Formula; Space group; Case; Functional; Mean strain normal to the load axis [%]
Ti₅C₂N₃; I4/mmm; -1.5% uniaxial strain along [001]; GGA-PBE; 0.280
ordered In₀.₇₅Ga₀.₂₅Se₀.₇₅S₀.₂₅; P3m1; +0.8% uniaxial strain along [11-20]; PBE+D3(BJ); -0.224
ScMgKN₂; P4̄m2; +2.4% uniaxial strain along [001]; GGA-PBEsol; -0.103
Ti2VS2Se4; P3m1; +1.5% uniaxial strain along [1-100]; PBE+D3(BJ); -0.340
V₅B₂Si; I4/mcm; -2% uniaxial strain along [110]; r2SCAN meta-GGA; 0.456
MoWC; I4̄m2; -1.6% uniaxial strain along [110]; GGA-PBEsol; 0.467
anatase TiO₂; I4₁/amd; +2% uniaxial strain along [001]; DFT-LDA; -0.575
CuS; P4₂/mmc; -1.5% uniaxial strain along [110]; r2SCAN meta-GGA; 0.730
CrNbHfN₃; P3m1; +2% uniaxial strain along [0001]; GGA-PBEsol; -0.543
TiSeS; P3̄m1; -0.8% uniaxial strain along [11-20]; PBE+D3(BJ); 0.143
ordered Mg₀.₃₇₅Cd₀.₆₂₅; P3m1; +3% uniaxial strain along [1-100]; GGA-PBEsol; -0.992
Cd₃AgAu₃Co; P4mm; -1.6% uniaxial strain along [001]; GGA-PBE; 0.778
AgCoMn₂Sb₂; R3m; -2% uniaxial strain along [11-20]; GGA-PBE; 0.789
TiSi₃O₈; P3m1; +2.4% uniaxial strain along [1-100]; GGA-PBEsol; -0.838
beta-tin Si; -; +2.4% uniaxial strain along [110]; GGA-PBEsol; -0.707
AlZr; P4/mmm; +0.8% uniaxial strain along [001]; r2SCAN meta-GGA; -0.263